Computed values

crystal	space group	method	result
ordered Na2CuP0.5Sb0.5	Amm2	DFT (PBEsol)	lowest Γ-point phonon frequency excluding acoustic modes (imaginary reported as negative) 81.38 cm-1
Mg5TiSn2	C222	r2SCAN meta-GGA	lowest Γ-point phonon frequency excluding acoustic modes (imaginary reported as negative) 74.16 cm-1
K4AuBr2Cl	P2/m	DFT (PBEsol)	low-frequency dielectric constant 5.8
ordered RbLiSe0.5Te0.5	P4mm	MS-PBEl	formation energy from the elements -1.16 eV per atom